Simulation summary

1. tetragonal MgBeSn₂P₄ in I-4: strained cells' stresses (r2SCAN+rVV10) longitudinal modulus, as AMSET was given it 124 GPa
2. orthorhombic K₂PtO₂ in Immm: strained cells' stresses (r2SCAN) longitudinal modulus, as AMSET was given it 89 GPa
3. orthorhombic Sn₇GeO₁₆ in Immm: strained cells' stresses (r2SCAN) longitudinal modulus, as AMSET was given it 345 GPa
4. Sr2P2Se6 in P21/c: strained cells' stresses (r2SCAN+rVV10) longitudinal modulus, as AMSET was given it 55 GPa